[r2SCAN+rVV10] CsKTl2Cl8 (space group I-4): calculated least direct gap with spin-orbit coupling = 2.85 eV
[r2SCAN+rVV10] thallium silver barium chloride (TlAgBaCl6) (space group P312): calculated least direct gap with spin-orbit coupling = 1.49 eV